DFT results

Crystal  System  Theory  Remark  Result
SF6 adsorbed on hydroxylated wurtzite ZnO(10-10), with 3.0 terminal OH, 3.0 bridging OH and 3.0 H2O per nm²  adsorbed as the whole molecule, 0.75 per square nanometre  r2SCAN+rVV10  -  Q_Bader(adsorbate), net -0.03 e; adsorption-induced change in vacuum level, ΔE_vac -0.05 eV
atomic H adsorbed on fluorinated bixbyite In2O3(111), with 3.4 bridging F per nm²  adsorbate density 0.56 nm^-2  r2SCAN+rVV10  a self-trapped state could be lower; the gap nearly closes, so it's sensitive to the cell and method  Q_Bader(adsorbate), net 0.58 e; adsorption-induced change in vacuum level, ΔE_vac -0.44 eV; absolute value of the Hirshfeld magnetic moment on the adsorbate 0.00 Bohr magnetons
cyclo[CCCH2CH2CHCHCH2CH2] adsorbed on Ru(0001)  -  rev-vdW-DF2  -  adsorbate net charge from Bader charge analysis -0.70 e; ΔΦ upon adsorption (1 adsorbate per 1.02 nm²) -1.20 eV; wavenumber of the stiffest harmonic adsorbate mode 2980 cm-1
acetic acid adsorbed on hydroxylated monoclinic ZrO2(-111), with 4.5 bridging OH per nm²  adsorbed as the whole molecule, 0.75 per square nanometre  r2SCAN+rVV10  at best metastable, as a reacted form is lower in r2SCAN+rVV10; a bond of the surface opens  Q_Bader(adsorbate), net -0.03 e; adsorption-induced change in vacuum level, ΔE_vac -0.12 eV
benzene adsorbed on 4H-SiC(0001), with one OH on each top Si atom  coverage 1.02 per nm², intact  r2SCAN+rVV10  an idealized termination  Q_Bader(adsorbate), net 0.04 e; adsorption-induced change in vacuum level, ΔE_vac -0.09 eV
MeOH adsorbed on α-quartz SiO2(0001) with 9.7 geminal silanols per nm²  adsorbed as the whole molecule, 0.70 per square nanometre  r2SCAN+rVV10  -  Q_Bader(adsorbate), net 0.04 e; adsorption-induced change in vacuum level, ΔE_vac -0.14 eV
CH3NCH2CHN(CH3)CH3 adsorbed on the Ni/Si-terminated NiSi(111) surface  -  rev-vdW-DF2  -  adsorbate net charge from Bader charge analysis -1.37 e; ΔΦ upon adsorption (1 adsorbate per 1.16 nm²) -1.25 eV; wavenumber of the stiffest harmonic adsorbate mode 3048 cm-1
CCH2CHC on the (211) surface of iridium precovered with 3.7 oxygen atoms per nm²  supercell area of 1.09 nm²  rev-vdW-DF2  -  adsorbate net charge from Bader charge analysis -0.52 e; Δφ on adsorption -0.50 eV; wavenumber of the stiffest harmonic adsorbate mode 3048 cm-1
NH2NH adsorbed on Mo(110) precovered with 2.7 CH2CHCH2 per nm²  1.12 nm² cell  rev-vdW-DF2  -  adsorbate net charge from Bader charge analysis -0.54 e; Δφ on adsorption -0.47 eV; wavenumber of the stiffest harmonic adsorbate mode 3329 cm-1
CO2 on the bare cobalt (0001) surface  adsorbed as the whole molecule, 1.19 per square nanometre  r2SCAN+rVV10  -  Q_Bader(adsorbate), net -0.05 e; ΔΦ -0.14 eV; absolute value of the Hirshfeld magnetic moment on the adsorbate 0.03 Bohr magnetons
atomic O adsorbed on chlorinated monoclinic HfO2(-111), with 2.3 terminal Cl and 6.9 bridging Cl per nm²  adsorbate density 0.76 nm^-2  r2SCAN+rVV10  a bond of the surface opens  Q_Bader(adsorbate), net -1.33 e; adsorption-induced change in vacuum level, ΔE_vac -0.38 eV; absolute value of the Hirshfeld magnetic moment on the adsorbate 0.00 Bohr magnetons
Mo(C6H6)2 adsorbed on β-Si3N4(0001) with 6.0 F and 6.0 NH per nm²  coverage 0.67 per nm², intact  r2SCAN+rVV10  -  Q_Bader(adsorbate), net 0.04 e; adsorption-induced change in vacuum level, ΔE_vac -0.16 eV
H2S on fluorinated rutile GeO2(110) (5.6 terminal F and 5.6 bridging F per nm²)  adsorbed as the whole molecule, 0.93 per square nanometre  r2SCAN+rVV10  -  Q_Bader(adsorbate), net 0.12 e; adsorption-induced change in vacuum level, ΔE_vac -0.24 eV
HfBr4/RuO2(110) adsorption system with a bare substrate  adsorbed as the whole molecule, 0.85 per square nanometre  r2SCAN+rVV10  partly dissociated, with a bond stretched by over 18%; the slab's magnetism is unchecked; the slab's magnetism is probably much exaggerated; at best metastable, as a reacted form is lower in r2SCAN+rVV10  Q_Bader(adsorbate), net 0.32 e; ΔΦ 1.20 eV; absolute value of the Hirshfeld magnetic moment on the adsorbate 0.05 Bohr magnetons
SiCl2N(CH3)2 adsorbed on Si-terminated C54-TiSi2(111)  -  rev-vdW-DF2  -  adsorbate net charge from Bader charge analysis -0.62 e; ΔΦ upon adsorption (1 adsorbate per 1.36 nm²) -0.18 eV; wavenumber of the stiffest harmonic adsorbate mode 3042 cm-1
SiH4 adsorbed on graphite(0001)  adsorbed as the whole molecule, 0.77 per square nanometre  r2SCAN+rVV10  -  Q_Bader(adsorbate), net 0.00 e; ΔΦ 0.03 eV
CO2 on a Si0.5Ge0.5(100) slab with Si-bound OH and Ge-bound H on each dimer, on alternating sides of the row  adsorbed as the whole molecule, 0.82 per square nanometre  r2SCAN+rVV10  one random arrangement of the alloy; at best metastable, as a reacted form is lower in r2SCAN+rVV10  Q_Bader(adsorbate), net -0.02 e; adsorption-induced change in vacuum level, ΔE_vac 0.10 eV
AlH(N(CH3)3) surface species on Rh(111)  -  rev-vdW-DF2  -  adsorbate net charge from Bader charge analysis 1.62 e; ΔΦ upon adsorption (1 adsorbate per 1.01 nm²) -2.38 eV; wavenumber of the stiffest harmonic adsorbate mode 3041 cm-1
TiNBr3 adsorbed on the N/Ti-terminated TiN(100) surface  -  rev-vdW-DF2  -  adsorbate net charge from Bader charge analysis -1.24 e; ΔΦ upon adsorption (1 adsorbate per 1.07 nm²) 1.57 eV; wavenumber of the stiffest harmonic adsorbate mode 773 cm-1
SiCl3 adsorbed on the Co/Si-terminated CoSi2(110) surface  -  rev-vdW-DF2  -  adsorbate net charge from Bader charge analysis -0.22 e; ΔΦ upon adsorption (1 adsorbate per 1.21 nm²) 0.35 eV; wavenumber of the stiffest harmonic adsorbate mode 513 cm-1
TiBr4 adsorbed on hydroxylated anatase TiO2(001), with 4.7 terminal OH per nm²  coverage 0.78 per nm², intact  r2SCAN+rVV10  the real surface's reconstruction is left out  Q_Bader(adsorbate), net -0.10 e; adsorption-induced change in vacuum level, ΔE_vac 0.24 eV
SiCl4 adsorbed on bare Cu(110)  coverage 0.93 per nm², intact  r2SCAN+rVV10  at best metastable, as a reacted form is lower in r2SCAN+rVV10  Q_Bader(adsorbate), net -0.04 e; ΔΦ -0.65 eV
SiF3/hydroxylated α-Al2O3(0001), bridging OH density 15.3 nm⁻²  adsorbed as the whole molecule, 0.73 per square nanometre  r2SCAN+rVV10  -  Q_Bader(adsorbate), net 0.00 e; adsorption-induced change in vacuum level, ΔE_vac 1.04 eV; absolute value of the Hirshfeld magnetic moment on the adsorbate 0.68 Bohr magnetons
WOCl4 on a suspended single layer of MoS2  adsorbed as the whole molecule, 0.72 per square nanometre  r2SCAN+rVV10  -  Q_Bader(adsorbate), net -0.01 e; adsorption-induced change in vacuum level, ΔE_vac 0.15 eV